Computed values

Task: estimate the LAK on r²SCAN geometries result for an O atom (bonded to 1 In, 1 Ga and 1 Zn at 1.87 to 2.07 Å) in amorphous InGaZnO4 (cooled at 270 K/ps) (defect-free, quenched sample 4) (remark: such values missed their lab check; a learned potential made the glass).
Answer: nuclear quadrupole coupling constant C_Q of ¹⁷O 5.17 MHz